Task: estimate the PBEsol+D3 result for tetragonal MgSnO2 (P4mm) (P = 2 GPa) (remark: doubtful: it relaxed to a cell whose proportions differ from the given one's by over 8%).
Answer: volume 15.6 Å3/atom

Task: estimate the PBE result for Ba3Zr2O7 (I4/mmm).
Answer: volume 16.3 Å3/atom